First-principles data

amorphous In-Ga mixed oxide with a molar In-to-Ga ratio of 2:1, O atom (bonded to 2 In and 2 Ga; 3.57 Å from the defect) at an O vacancy holding one H (charge +1; as H on metal; the missing O was bonded to 2 In and 2 Ga; nearest metals Ga at 2.0 Å, In at 2.0 Å, In at 2.2 Å, Ga at 2.5 Å and Ga at 3.7 Å) / LAK on r²SCAN geometries (remark: such values missed their lab check; a learned potential made the glass; the sign means little, as η is near 1) / quadrupole coupling C_Q of ¹⁷O 3.72 MHz
amorphous In-Zn mixed oxide with a molar In-to-Zn ratio of 1:2, O atom (bonded to 1 In and 3 Zn; 3.79 Å from the defect) at interstitial H (charge -1; as H on metal; nearest metals In at 1.8 Å, Zn at 1.9 Å, Zn at 2.1 Å, In at 2.9 Å and In at 2.9 Å) / LAK on r²SCAN geometries (remark: such values missed their lab check; a learned potential made the glass; usually not the lowest form at this charge) / quadrupole coupling C_Q of ¹⁷O -2.61 MHz
amorphous Ga-Zn mixed oxide with a molar Ga-to-Zn ratio of 1:2, O atom (bonded to 1 Ga and 2 Zn at 1.88 to 1.94 Å), pristine, quenched model 7 / LAK on r²SCAN geometries (remark: such values missed their lab check; a learned potential made the glass; the sign means little, as η is near 1) / quadrupole coupling C_Q of ¹⁷O -3.11 MHz
amorphous phase of In-Ga-Zn-O with 2:1:1 cation stoichiometry, O atom (neighbours Zn at 1.96 Å (which has 4 O), In at 2.09 Å (5 O), In at 2.11 Å (7 O); 2.72 Å from the defect) at interstitial H (charge -1; as H on metal; nearest metals In at 1.8 Å, In at 1.9 Å, Zn at 2.7 Å, Zn at 3.0 Å and In at 3.2 Å) / LAK on r²SCAN geometries (remark: such values missed their lab check; a learned potential made the glass; usually not the lowest form at this charge) / quadrupole coupling C_Q of ¹⁷O 2.76 MHz / field-gradient asymmetry η 0.58
amorphous In-Zn mixed oxide with a molar In-to-Zn ratio of 5:1, O atom (bonded to 2 In and 1 Zn; 3.98 Å from the defect) at interstitial H (charge -1; as H on metal; nearest metals In at 1.9 Å, In at 2.0 Å, In at 2.9 Å, Zn at 3.1 Å and Zn at 3.4 Å) / LAK on r²SCAN geometries (remark: such values missed their lab check; a learned potential made the glass; usually not the lowest form at this charge) / quadrupole coupling C_Q of ¹⁷O 2.68 MHz
amorphous phase of In-Ga-Zn-O with 3:1:1 cation stoichiometry, O atom (bonded to 3 In; 2.93 Å from the defect) at an O vacancy with one H 3.9 Å away (charge +1; as H on metal; the missing O was bonded to 1 In and 3 Zn; the metals nearest to the vacant site are Zn at 2.0 Å, Zn at 2.1 Å, Zn at 2.4 Å, In at 2.5 Å and In at 3.0 Å) / LAK on r²SCAN geometries (remark: such values missed their lab check; a learned potential made the glass) / quadrupole coupling C_Q of ¹⁷O 4.22 MHz
amorphous In-Zn oxide (In:Zn = 2:1), O atom (bonded to 3 In and 1 Zn; 3.88 Å from the defect) at an O vacancy (charge +2; the missing O was bonded to 2 In and 1 Zn; nearest metals In at 2.1 Å, Zn at 2.4 Å, In at 3.0 Å, Zn at 3.0 Å and In at 3.2 Å) / r²SCAN (remark: such values missed their lab check; a learned potential made the glass; includes a lasting rearrangement of the glass) / quadrupole coupling C_Q of ¹⁷O 1.84 MHz / field-gradient asymmetry η 0.70
amorphous In-Ga mixed oxide with a molar In-to-Ga ratio of 1:5, O atom (bonded to 3 Ga; 2.07 Å from the defect) at an O vacancy holding two H (charge +2; as one H on metal and a hydroxyl; the missing O was bonded to 3 Ga; nearest metals Ga at 1.9 Å, Ga at 1.9 Å, Ga at 3.1 Å, Ga at 3.8 Å and Ga at 3.9 Å) / LAK on r²SCAN geometries (remark: such values missed their lab check; a learned potential made the glass) / quadrupole coupling C_Q of ¹⁷O 2.44 MHz
amorphous phase of In-Ga-Zn-O with 1:3:6 cation stoichiometry, O atom (bonded to 2 In, 1 Ga and 1 Zn; 2.68 Å from the defect) at an O vacancy holding two H (charge 0; as two H on metals; the missing O was bonded to 3 In and 1 Zn; nearest metals Zn at 2.3 Å, In at 2.3 Å, In at 2.4 Å, In at 2.5 Å and In at 3.0 Å) / LAK on r²SCAN geometries (remark: such values missed their lab check; a learned potential made the glass) / quadrupole coupling C_Q of ¹⁷O 2.65 MHz
a-InGaZnO4 (cooling rate 3 K/ps), O atom (bonded to 2 In and 2 Zn at 2.02 to 2.12 Å), pristine, quenched model 6 / r²SCAN with semicore states (remark: such values missed their lab check; a learned potential made the glass) / quadrupole coupling C_Q of ¹⁷O 2.98 MHz
amorphous In-Ga-Zn oxide (In:Ga:Zn = 5:1:3), O atom (bonded to 3 In and 1 Zn; 3.18 Å from the defect) at an O vacancy (charge +2; the missing O was bonded to 1 In and 3 Zn; nearest metals Zn at 2.2 Å, In at 2.2 Å, Zn at 2.3 Å, Zn at 2.3 Å and In at 2.8 Å) / LAK on r²SCAN geometries (remark: such values missed their lab check; a learned potential made the glass) / quadrupole coupling C_Q of ¹⁷O -3.06 MHz
amorphous phase of In-Ga-Zn-O with 1:4:1 cation stoichiometry, O atom (neighbours Ga at 1.90 Å (which has 4 O), Ga at 1.92 Å (4 O), In at 2.08 Å (4 O); 2.44 Å from the defect) at an O vacancy (charge 0; the missing O was bonded to 3 Ga; nearest metals Ga at 1.4 Å, Ga at 1.7 Å, Ga at 2.0 Å, Ga at 3.3 Å and Ga at 3.7 Å) / LAK on r²SCAN geometries (remark: such values missed their lab check; a learned potential made the glass; includes a lasting rearrangement of the glass) / quadrupole coupling C_Q of ¹⁷O 6.02 MHz / field-gradient asymmetry η 0.39